NbRe2Se2Te4 in P3m1
functional: PBEsol+SOC
DOS within ~0.2 eV of E_F: 0.846 states/eV per atom
maximum spin magnetic moment on a single atom: 0.032 Bohr magnetons

Nb5Se4 in I4/m, +2.25% shear strain between [001] and [100]
functional: GFN1-xTB (tight binding)
DOS within ~0.2 eV of E_F: 1.268 states/eV per atom
total energy per atom referenced to zero strain: 1.170 meV/atom
shearing stress: 0.822 GPa